{"compound": "amorphous HfO2 with 6.7 OH per nm²", "system": "reaction O-H* + HfCpCl3 → O-Hf(C5H5)Cl2* + HCl (HfCpCl3 = trichloro(cyclopentadienyl)hafnium) at a full inhibitor layer of acetylacetone (enol) (bound by Hacac + OH* → C5H7O2* + H2O; 3.3 per nm²), 1.19 nm² cell", "method": "rev-vdW-DF2//r2SCAN+rVV10", "remark": "not checked against measurements; a surface atom is drawn up, over an unknown barrier; one patch of a glass that a learned potential made", "energy of the separated products relative to the separated reactants [eV]": 1.50}